DFT results

monoclinic diphosphorus triselenide (P2₁/c); HSE06+D3; E_f -0.06 eV atom⁻¹
Cu2ZnSiSe4 (Pmn21); r2SCAN; bulk modulus 71 GPa